- K3RuO4F in I4/mcm: r²SCAN average K Bader charge 0.87 e, average Ru Bader charge 2.04 e, average O Bader charge -0.95 e, average F Bader charge -0.88 e
- MnScCr$_2$Se$_6$ in #146: r²SCAN Mn-site V$_{zz}$ 0.11 ×10²¹ V/m², asymmetry parameter η of the Mn EFG tensor 0.00, magnitude of the Mn quadrupole coupling constant 0.905 MHz, highest Mn NQR frequency 0.272 MHz, Sc-site V$_{zz}$ 0.07 ×10²¹ V/m², asymmetry parameter η of the Sc EFG tensor 0.00
- FeRh9Zn2 in P4/mmm: r²SCAN volume magnetization μ$_{0M}$ 0.35 T, spin polarization at E$_F$ -9 %
- Ca₂YSnO in P4/mmm, no. 123, 119Sn Mössbauer parameters: r²SCAN Sn Mössbauer isomer shift with respect to CaSnO$_3$ or SnO$_2$ 1.63 mm/s, nuclear quadrupole splitting of Sn 0.11 mm/s, Sn-site V$_{zz}$ -1.34 ×10²¹ V/m², asymmetry parameter η of the Sn EFG tensor 0.00
- CuMnSb$_2$Se$_5$ in #36: r²SCAN+rVV10 Cu-site V$_{zz}$ -1.30 ×10²¹ V/m², asymmetry parameter η of the Cu EFG tensor 0.97, magnitude of the Cu quadrupole coupling constant 6.92 MHz, highest Cu NQR frequency 3.97 MHz, Mn-site V$_{zz}$ -1.05 ×10²¹ V/m², asymmetry parameter η of the Mn EFG tensor 0.63
- BiNpO$_4$(OH)$_2$ in #2: r²SCAN shortest O–H bond length 0.97 angstrom, shortest Np–O bond length 1.91 angstrom, shortest Bi–O bond length 2.32 angstrom
- Hf2Te3Se in P-3m1: r²SCAN+rVV10 ε$_1$ at 633 nm 4.1, dielectric loss factor ε″ at 633 nm wavelength 13
- La$_2$MgRh$_4$Sb$_3$ in #115: r²SCAN unscreened intraband plasma energy 2.86 eV, minimum unscreened plasma energy over polarizations 1.93 eV, lowest plasmon frequency 14.82 eV, absorptance averaged over the solar spectrum in the opaque limit 48 %, visible transmittance T$_{vis}$ at a film thickness of 10 nm 28 %, hyperbolic bandwidth 0.00 eV